Simulation summary

Si(100)-2×1 fully covered by Cl-Si-Si-Cl dimers, one impact of a neutral 5 eV Cl atom, incident at 0° to the surface normal, trajectory 1.91 Å and 0.14 Å from two Si atoms at depths of 1.2 Å and 2.5 Å below the top respectively, 0 K slab | DFT (r2SCAN) (remark: not checked against measurements; one trajectory, not a mean) | net reaction energy of the Cl impact, relaxed slab with Cl and all ejecta at rest, against the untouched slab and free projectile -1.34 eV
periclase (MgO), Na on the Mg site paired with Na on the Mg site (NaMg–NaMg), charge 0, spin 1, about D2h symmetry, nucleus: Mg with 6 O at 2.07 to 2.19 Å, 2.19 Å from the atom with the most spin, mean of 4 alike | hybrid DFT (HSE06) (remark: HSE06, which gave the structure, may spread the hole too far; the isotropic part lacks core polarization) | A_iso(²⁵Mg) 0.96 MHz | anisotropic ²⁵Mg hyperfine coupling constant b (A∥ = a + 2b) -0.10 MHz
Pt (space group Fm-3m), Re on Pt's site at the 1/2⟨110⟩ 60° dislocation, Burgers vector 1/2⟨110⟩, line along ⟨110⟩, glide plane (111), one defect per 8.3 Å of line | r2SCAN on PBEsol geometries (remark: this method missed its lab check in other metals; only the best place tried, as it's hardly bound or is repelled) | binding energy to the dislocation (positive = attractive) -0.03 eV
near-interface O interstitial in Al2O3/Ge(001), 0.1 Å into the amorphous Al2O3 from interface 2, the lower (001) face of Ge against Al2O3, bonded to 1 Al + 2 Ge at charge 0, bonded to 2 Ge at charge -2 | DFT (r2SCAN) (remark: one site in one model; includes a wider rearrangement of the stack; its rebonding leaves an atom further out short of a bond; the defect moves or rebonds away from this site; not converged with the cell's size; the same calculation in HSE06 missed its lab check) | defect effective U parameter centered on charge state -1 -1.22 eV
Al (space group Fm-3m, No. 225), interstitial sulfur atom at the 1/2⟨110⟩ edge dislocation, 1/2⟨110⟩(111) slip system, dislocation line along ⟨112⟩, one defect every 9.8 Å along the dislocation | RPBE on PBEsol geometries (remark: the same calculation in r2SCAN missed its lab check) | binding energy to the dislocation (positive = attractive) 1.72 eV
surface reaction Si3H8_ad → SiH3SiHSiH3_ad + H_ad on Si-terminated MoSi2(112) (tetragonal phase) in the presence of 5.6 coadsorbed I per nm², lateral cell area: 1.24 nm² | r2SCAN+rVV10//rev-vdW-DF2 (remark: the same calculation in rev-vdW-DF2 missed its lab check on clean surfaces' barriers; the barrier may be far too high, as the path may not begin at the reactant's lowest pose; the surface itself rearranges; the layer rearranges into a higher form than its reference, and a lower one may exist; the search may have missed a lower arrangement of the layer) | ETS relative to the gas-phase reactant 0.82 eV | difference in gas-referenced transition-state energy between the covered and clean surfaces (covered − clean) 1.01 eV
step in which adsorbed CHCHCHCCH and adsorbed O react to give adsorbed CHCCHCHC and adsorbed OH on Cu(111) | optB88-vdW//rev-vdW-DF2 (remark: the same calculation in rev-vdW-DF2 missed its lab check) | activation barrier with respect to the separately adsorbed reactants 1.04 eV
Q³ α-cristobalite SiO2(101) surface (4.9 SiOH nm⁻²), band of the C-C stretch of CH bonded to two C and Ru (the lower in wavenumber of 2 such; one mode per cell) at the reacting site before the step O-Ru(C5H5)* + H2O → O-Ru(OH)* + CpH (earlier: RuCp2 binds at O-H and loses Cp as CpH), A_cell = 1.6 nm² | DFT (PBEsol) (remark: not checked against measurements; rough, from few k-points) | IR band intensity per simulation cell (sum over both field directions parallel to the surface) 2.0 km/mol
Pd2Si (space group P-62m, No. 189), vacancy-assisted Zr migration, Pd-site species + V_Pd pair, chemical-potential range cut off by elemental precipitation or spontaneous vacancies, stability against other compounds not imposed | DFT (r2SCAN) (remark: this method missed its lab check; the whole cell distorts, so it may depend on the cell's size; diffusion in real samples may be far faster) | diffusion activation energy at the equilibrium vacancy concentration under Pd-rich conditions 2.84 eV | diffusion activation energy at the equilibrium vacancy concentration under Si-rich conditions 1.80 eV
WN (space group Pm-3m, No. 221), C_i migration, via a kick-out step in which C replaces a lattice N atom | r2SCAN+rVV10 on rescaled r2SCAN geometries (remark: not checked against measurements; a lower path may have been missed; reaching this path from the most stable site may cost more) | classical energy barrier to three-dimensional migration (no ZPE) 5.77 eV | activation energy for three-dimensional migration including r2SCAN zero-point energy 5.76 eV
the gas-phase ligand exchange Al(CH3)2Cl + SiH(CH3)3 → AlH(CH3)Cl + Si(CH3)4 | r2SCAN-D4//ωB97X-D3(BJ) (remark: not checked against measurements) | enthalpy of activation at 298 K (singlet pathway, from separated reactants) 81.0 kJ mol⁻¹
(0001) face of bare ruthenium, ordered monolayer of the alcohol C10H5F17O (R-OH → RO* + ½ H2, R = 1H,1H,2H,2H-perfluorodecyl), 3.17 molecules/nm², 2 per cell | rev-vdW-DF2 (remark: this kind of calculation missed its lab check; such tilts were far too large) | average inclination of the tails to the substrate normal 36 deg
gas-phase formation of Zr(CH3)3F and Al(CH3)2F from Zr(CH3)2F2 and Al(CH3)3 via ligand exchange | collision-limit rate theory on PW6B95-D3(BJ)//ωB97X-D3(BJ) (remark: not checked against measurements; no saddle was found, and the real rate may be far lower) | decadic logarithm of an upper limit on the reaction rate constant in cm³ per molecule per second at 100 °C in the high-pressure limit -13.6 | decadic logarithm of an upper limit on the reaction rate constant in cm³ per molecule per second at 200 °C in the high-pressure limit -12.5 | decadic logarithm of an upper limit on the reaction rate constant in cm³ per molecule per second at 300 °C in the high-pressure limit -11.9 | decadic logarithm of an upper limit on the reaction rate constant in cm³ per molecule per second at 400 °C in the high-pressure limit -11.4
missing O atom near the interface of amorphous HfO2 with amorphous SiO2, 1.4 Å into the amorphous SiO2 from interface 2, total charge +1, reaction: H in the O vacancy → the vacancy + H on a nearby anion | hybrid DFT (HSE06) (remark: one path at one site in one model; an end point may not be fully relaxed; may include a change elsewhere in the stack; more than one step, with one saddle converged; not checked against measurements) | activation energy of the reverse reaction 2.21 eV
amorphous InGaZnO4 surface model (OH coverage = 6.9 nm⁻²), band of the C-N stretch of NH bonded to C and Si (mixed with the rock of CH3 bonded to C; Si-N stretch of NH bonded to C and Si; one mode per cell) at the reacting site before the step O-SiH2(NHtBu)* + H2O → O-SiH2(OH)* + tBuNH2 (earlier: SiH2(NHtBu)2 binds at O-H and loses NHtBu as tBuNH2), A_cell = 1.2 nm² | DFT (PBEsol) (remark: not checked against measurements; one small patch, and a learned potential made the glass; rough, from few k-points) | IR band intensity per simulation cell (sum over both field directions parallel to the surface) 99 km/mol
free-standing rutile (P42/mnm) TiO2(110) slab with 6 cation layers, (2×1) surface supercell, unpassivated, 2 Y_Ti + 1 V_O per 38 Å², dopants in the top cation layer | r2SCAN+rVV10 (remark: not checked against measurements; includes a lasting rearrangement of the host) | solution energy (taking up bixbyite Y2O3 and giving off rutile TiO2) 0.375 eV per Y | change in vacuum-level offset upon doping (face nearer the dopants minus far face) -0.58 eV